First-principles data

Compound  Space group  Method  Hf 5d projected DOS at the Fermi level (states/eV per Hf atom)  Ir 5d projected DOS at the Fermi level (states/eV per Ir atom)  Ge 4s projected DOS at the Fermi level (states/eV per Ge atom)  Ge 4p projected DOS at the Fermi level (states/eV per Ge atom)
HfIrGe  P-62m  r2SCAN  0.78  0.51  0.034  0.15